First-principles data

Q: What does rev-vdW-DF2 give for an atomically thin sheet of Cu2TeCl6 (No. 148) (2 layers)?
A: The cleaving energy is 0.24 J m⁻².

Task: estimate the PET-OMat-S (machine-learned potential) result for the (11-20) face of KTe (No. 194) (5.6 Å film).
Answer: surface formation energy 0.19 J m⁻²

Q: What does PBEsol give for the (11-20) face of Al2CuCo3 (No. 156) (5.2 Å film)?
A: The surface formation energy is 1.94 J m⁻².

Task: estimate the AM05 result for Ge substituting for Ni in L10 NiFe (P4/mmm) (25% Ge).
Answer: density of states within about 0.4 eV of the Fermi energy 0.883 states/eV per atom, spin polarization ratio near the Fermi energy -45.80 %, total spin moment m_s of the cell 11.5 μ_B and largest on-site spin moment 2.504 μ_B